Simulation summary

[HSE06 hybrid DFT] V6Cr4MoIn [Immm]: calculated electronic band gap = 0.0 eV
[HSE06 hybrid DFT] NaLiZnO2 [C2/m], (100) surface, 10.5 Å film: calculated electronic band gap = 3.4 eV
[r²SCAN50+SOC] Cd₂Cs₃O₈Ti₂Tl [P-4]: calculated electronic band gap = 6.7 eV
[PBEsol+SOC] Co₂Se₃ (cobalt(III) selenide), (0001)-cut slab, thickness ≈ 10 Å (remark: doubtful: the cell's symmetry or starting geometry may have kept it from a lower structure): calculated electronic band gap = 0.0 eV